Am3GaO6 [Cmc2_1]; r2SCAN; saturation magnetization 1.44 T
InFeSr2O5 [Cmc2_1]; HSE06; computed lowest direct bandgap 4.29 eV
KCaBeF5 [C2/c]; r2SCAN; electric field gradient (EFG) V_zz at potassium nuclei -3.90 ×10²¹ V/m²; EFG asymmetry parameter η at the K site 0.80; magnitude of e²qQ/h at the K site 5.69 MHz; highest-frequency K NQR line 3.13 MHz; electric field gradient (EFG) V_zz at calcium nuclei -5.24 ×10²¹ V/m²; EFG asymmetry parameter η at the Ca site 0.54
EuGaGe [P63/mmc]; r2SCAN; maximum local spin magnetic moment μ_spin within a sphere 6.80 Bohr magnetons; energy of the lowest competing magnetic order relative to the lowest altermagnetic order -10 meV per magnetic atom
Na2LiMnH6 [Fm-3m]; r2SCAN; electric field gradient (EFG) V_zz at hydrogen nuclei 1.02 ×10²¹ V/m²; EFG asymmetry parameter η at the H site 0.00; magnitude of e²qQ/h at the H site 0.070 MHz; highest-frequency H NQR line 0.053 MHz
MoCs2IO4F5 [Cmc2_1]; r2SCAN; E_form -2.17 eV per atom
Ag2LiPS4 [I-42m]; r2SCAN; electron density-of-states effective mass 0.38 m_0; N_c at room temperature 5.9e+18 cm^-3; splitting between the lowest and second-lowest conduction bands 0.97 eV; effective mass of a hole (m*_h) 1.4 m_0; density-of-states mass m_d* for holes 3.0 m_0; valence-band effective DOS at room temperature 1.3e+20 cm^-3
IrZnF6 [P-31c]; r2SCAN; mean Bader basin volume V_Bader of Zn 8.5 Å³; mean Bader basin volume V_Bader of Ir 12.0 Å³; mean Bader basin volume V_Bader of F 12.9 Å³
GaPtNb6 [Pm-3]; r2SCAN; total magnetic moment per atom 0.12 μB/atom
NaGaPH [P3m1]; r2SCAN; shear elastic modulus 29.5 GPa; E 71.3 GPa; lateral contraction ratio ν 0.21; mass per unit volume 3.00 g/cm³; bulk modulus (K) 34.5 GPa; universal elastic anisotropy index 1.6
Zn5Au7 [C2/m]; r2SCAN; E_form -0.17 eV per atom
LaCaPTe [R3m]; r²SCAN+rVV10; m_e* (∥ ab) 0.40 m_0; m_e* along c 0.41 m_0
Ti2Sm2O5S2 [I4/mmm]; r2SCAN; CBM effective mass 0.92 m_0
SnZnAu2Li4 [P-4m2]; r2SCAN; Li–Li nearest-neighbor distance 2.64 Å; nearest-neighbour Li–Zn distance 2.64 Å; nearest-neighbour Li–Au distance 2.67 Å; nearest-neighbour Au–Sn distance 2.81 Å
Zn2SrSb2 [Amm2]; r²SCAN+rVV10; Zn 3d PDOS per atom integrated over occupied states 10; normalized first moment of the occupied Zn 3d projected density of states about E_F -7.54 eV; Sb 5s PDOS per atom integrated over occupied states 1.8; normalized first moment of the occupied Sb 5s projected density of states about E_F -9.31 eV; Sb 5p PDOS per atom integrated over occupied states 4.7; normalized first moment of the occupied Sb 5p projected density of states about E_F -2.48 eV
Cs3La2YO6 [C2/m]; r²SCAN shifted to the HSE06 gap; lowest photon energy with direct absorption coefficient α_dir ≥ 1 μm⁻¹ 4.13 eV; computed excess of the optical onset over the energy gap 0.18 eV; lowest photon energy with direct absorption coefficient α_dir ≥ 10 μm⁻¹ 5.80 eV; optical absorption coefficient for vertical transitions at a wavelength of 589 nm 0.00 per μm; maximum theoretical PV efficiency for a 0.5-micrometer-thick absorber (direct absorption only) 0.0 %
SnAg3Sc4 [P4/mmm]; r2SCAN; mean Bader basin volume V_Bader of Sc 12.3 Å³; mean Bader basin volume V_Bader of Ag 27.6 Å³; mean Bader basin volume V_Bader of Sn 32.8 Å³
GaZn4 [R-3m]; r2SCAN; unscreened Drude plasma energy 10.68 eV; smallest principal Drude plasma energy ħω_p 8.90 eV; lowest plasmon energy 12.56 eV; quasi-static Q_LSPR (−ε_1/ε_2) at 633 nm 2.0; solar absorptance at zero transmittance 12 %; T_vis of a 10 nm film 15 %
Ni2CaSi3 [C2/m]; r2SCAN; average net Bader charge per Ca atom 1.35 e; average net Bader charge per Ni atom -0.66 e; average net Bader charge per Si atom -0.01 e
Ag2PdCa3 [P4/mmm]; r2SCAN; ρ × λ (worst axis) 14.3 ×10⁻¹⁶ Ω m²
HfNiRhZn [F-43m]; r2SCAN; Drude plasma frequency 5.29 eV; √⟨v_F²⟩ 5.01 ×10⁵ m/s; ρλ 9.31 ×10⁻¹⁶ Ω m²
ZnIrRh6 [C2/m]; r2SCAN; nearest-neighbour Rh–Zn distance 2.65 Å; nearest-neighbour Rh–Ir distance 2.67 Å; Rh–Rh nearest-neighbor distance 2.67 Å
InZn4Ni5 [P4/mmm]; r2SCAN; imaginary part of the interband dielectric function at 0.5 eV 41; imaginary part of the interband dielectric function at 0.75 eV 28; imaginary part of the interband dielectric function at 1 eV 23; imaginary part of the interband dielectric function at 1.25 eV 20; imaginary part of the interband dielectric function at 1.5 eV 15; imaginary part of the interband dielectric function at 2 eV 11
AlFe14V [Cmmm]; r2SCAN; average net Bader charge per V atom 0.84 e; average net Bader charge per Fe atom -0.15 e; average net Bader charge per Al atom 1.31 e